{"formula": "ordered ZnGa₀.₅Al₀.₅", "sg": "R-3m", "case": "(0001)-oriented surface", "xc": "r2SCAN+rVV10", "surface formation energy [J/m^2]": 0.53}
{"formula": "InGeSe", "sg": "R-3m", "xc": "r2SCAN+rVV10", "κ_L along c at 300 K (r2SCAN-BTE) [W/m·K]": 1.93, "cutoff MFP giving half of the total lattice thermal conductivity at 300 K by the BTE with the r2SCAN meta-GGA [nm]": 94.8, "relative weight of four-phonon processes in the scattering of heat-conducting phonons at 300 K (r2SCAN Boltzmann transport) [%]": 12.9}
{"formula": "CaPt₂Be₂", "sg": "I4/mmm", "xc": "LDA", "formation energy [eV atom⁻¹]": -0.75}
{"formula": "MnSi3P5", "sg": "P1", "xc": "r2SCAN", "calculated density [g/cm^3]": 3.40, "E_coh per atom [eV atom⁻¹]": 3.99}
{"formula": "AuPo₂Te₃", "sg": "Cmcm", "xc": "LDA", "compression modulus [GPa]": 56}
{"formula": "MgIr₂O₄", "sg": "Fd-3m", "xc": "r2SCAN", "theoretical E_gap [eV]": 1.61}
{"formula": "CdGaAsS", "sg": "R3m", "case": "donors: 5, acceptors: 5, bias: 0.3", "xc": "Kwant, on bands from HSE06 with spin-orbit coupling", "tunnelling current density under 0.3 V reverse bias [log₁₀ of A/cm²]": 5.3, "zero-bias specific tunnel resistance [log₁₀ of Ω cm²]": -5.4, "forward peak current density of the tunnel junction [log₁₀ of A/cm²]": 4}
{"formula": "K₆AlO₃", "sg": "P-1", "case": "wavelength: 633, thickness: 10", "xc": "r2SCAN, for the best-conducting or the mean polarisation", "first plasmon energy E_p (best-conducting or mean polarisation) [eV]": 2.38}